We ran B3LYP on rhombohedral AgTaO3 (R3c) (using the r²SCAN-relaxed structure) and found that its theoretical electronic band gap is 3.79 eV.
We ran rVV10 on hexagonal PbTaSe2 (P-6m2) and found that its magnetic moment per atom is 0.00 Bohr magnetons per atom.